DFT results

With PBE+D3(BJ), we obtain for Ca3Hg2 (P4/mbm) (biaxially strained by -0.75% in the (110) plane) (remark: doubtful) a density of states within about 0.2 eV of the Fermi level of 0.798 states/eV per atom.